Cs₂RbCrF₆ (cesium rubidium chromium fluoride) (space group Fm-3m) by r²SCAN (remark: doubtful: the cell and its end members may not have kept one structure) -> ΔH_mix relative to Rb₃CrF₆ (Fm-3m) and Cs₃CrF₆ (Fm-3m) -35.42 meV per atom